Computed values

CdZn4Se2Te3 [R3m]
functional: SevenNet-l3i5 (machine-learned potential)
lowest zone-centre optic mode frequency (negative when imaginary): 25.60 cm-1

Al4N3P [P3m1]
functional: r²SCAN
lowest zone-centre optic mode frequency (negative when imaginary): 111.4 cm-1

MgZn2WN4 [I-42m]
functional: GGA-PBEsol
lowest zone-centre optic mode frequency (negative when imaginary): 150.5 cm-1
average ε∞: 6.456
static refractive index n(0) averaged over directions: 2.541
linear birefringence (e-ray index minus o-ray index): 0.186

La3AuS6 [P-1], under biaxial strain of -2.4% in the (001) plane
functional: GGA-PBEsol
lowest zone-centre optic mode frequency (negative when imaginary): 29.20 cm-1